Calculated properties

* Sc(OH)2Br (P21/c): r2SCAN+rVV10 volumetric mass density 3.04 g/cc, E_coh 4.75 eV per atom
* LuTaO4 (I41/a): PBE volumetric mass density 9.50 g/cc, formation energy with respect to competing phases 18 meV per atom, E_coh 7.33 eV per atom; vs measured: LuTaO4 (phase not stated): density 9.75 g/cm³